1. gaseous In(NHMe)3, name: tris(methylamido)indium: binary-encounter-Bethe (BEB) theory on G0W0 levels//ωB97X-D3(BJ) (remark: not checked against measurements) electron impact energy at maximum σ_ion 75 eV
2. gaseous CHF2CF2, name: 1,1,2,2-tetrafluoroethyl radical: binary-encounter-Bethe (BEB) theory on G0W0 levels//ωB97X-D3(BJ) (remark: not checked against measurements) electron impact energy at maximum σ_ion 113 eV
3. gaseous Al2Cl6, name: aluminium trichloride dimer: binary-encounter-Bethe (BEB) theory on G0W0 levels//ωB97X-D3(BJ) (remark: not checked against measurements) electron impact energy at maximum σ_ion 68 eV
4. gaseous As(OH)(OiPr)2, name: hydroxydiisopropoxyarsine: binary-encounter-Bethe (BEB) theory on Hartree-Fock orbitals with an ωB97M-V threshold (remark: not checked against measurements) electron impact energy at maximum σ_ion 82 eV